Simulation summary

Si(110) with a monolayer of F (one on each outermost Si atom), etch step (*Si)(*SiF)2SiF + H2O(g) → (*Si)(*SiF)SiF(OH) + *SiHF (H2O breaking the Si-Si chain bond), simulation box with 1.25 nm² in-plane area by RPBE//r2SCAN+rVV10 (remark: r2SCAN+rVV10 missed its lab check on barriers) => activation energy Ea with respect to the adsorbed reactant state 3.01 eV, relative TS energy (separated reactants = 0) 3.03 eV, reverse barrier 2.37 eV
Mo(110) clean surface, reaction AlMe3 → AlMe2* + Me* (dissociative adsorption), slab model with a 1.12 nm² lateral cell by r2SCAN+rVV10 (remark: this method missed its lab check on barriers; no saddle was found; the barrier from the intact adsorbed state is unknown) => activation energy from the start of the reaction path 0.00 eV
amorphous Ta2O5 with 4.7 OH per nm², carrying the product of O-H* + Ru(tmm)(CO)3 → O-Ru(CO)3(tmm·H)*, reaction Ru(CO)3(tmm·H)* + H2 → Ru(CO)2(tmm·H)(H2)* + CO, 1.27 nm² cell by optB88-vdW//r2SCAN+rVV10 (remark: not checked against measurements; a lower path may exist; one patch of a glass that a learned potential made; the slab has a lower form) => reaction barrier from the adsorbed state 1.26 eV, ETS − E(separated reactants) 0.97 eV
H-covered Si(001)-2×1, with one P atom just under the site, reaction SiH2(g) + H* → SiH3* (insertion in a surface bond) at a surface Si atom, 2.36 nm² cell by r2SCAN+rVV10 (remark: not checked against measurements; no saddle was found) => activation energy from the start of the reaction path 0.00 eV
α-cristobalite SiO2(101) with 4.9 F per nm², etch step (*O)3SiF + CHF3(g) → (*O)2SiF2 + *OCHF2 (CHF3 breaking the Si-O back bond), 1.63 nm² cell by HSE06-D3(BJ)//r2SCAN+rVV10 with a CCSD(T) cluster correction (remark: r2SCAN+rVV10 missed its lab check on barriers) => activation energy Ea with respect to the adsorbed reactant state 3.12 eV, relative TS energy (separated reactants = 0) 2.93 eV, reverse barrier 2.36 eV, effective barrier (largest energy rise from an earlier to a later state along the pathway) 3.12 eV
OH/NH-covered β-Si3N4(0001), with 6.0 OH nm⁻² and 6.0 NH nm⁻², reaction O-H* + MoCp2H2 → O-MoH(C5H5)2* + H2 (MoCp2H2 = bis(cyclopentadienyl)dihydridomolybdenum), 1.50 nm² of surface per supercell by rev-vdW-DF2//r2SCAN+rVV10 (remark: r2SCAN+rVV10 missed its lab check on barriers; the slab has a lower form) => reaction barrier from the adsorbed state 1.55 eV, ETS − E(separated reactants) 0.81 eV
otherwise clean Si(001)-2×1, with its top layer of Ge, reaction BH* → B* + H* (decomposition of an adsorbed fragment; the group's H moves to a surface Ge atom that is three or more bonds from its site) bridging neighbouring atoms of two dimers in one row (Ge and Ge), 2.36 nm² cell by r2SCAN+rVV10 (remark: this method missed its lab check on barriers; a lower path may exist; a spin crossing wasn't calculated; a state with two lone dangling bonds may have a lower, spin-polarized form; the reference surface relaxed to a lower form; the surface rearranged as it relaxed) => activation energy 2.58 eV
biaxially strained (+1.5%) clean Ge(001)-(2×1), reaction SiH2Cl2(g) → SiHCl2* + H* (dissociative adsorption) at the two atoms of one dimer (bare Ge and bare Ge), slab model with a 2.64 nm² lateral cell by HSE06-D3(BJ)//r2SCAN+rVV10 (remark: r2SCAN+rVV10 missed its lab check on barriers) => energy barrier measured from the adsorbed state 0.58 eV, saddle-point energy relative to the separated reactants -0.04 eV, reverse barrier 1.76 eV, overall reaction barrier, maximum energy rise from any state to a subsequent state 0.58 eV